Compound & Space group & Functional & Bi EFG V$_{zz}$ [10²¹ V/m²] & EFG asymmetry parameter η at Bi & Highest ²⁰⁹Bi NQR frequency [MHz] \\
\hline
Ba$_{2}$BiAs$_{2}$ & Immm & r2SCAN+rVV10 & -127.31 & 0.04 & 216.5 \\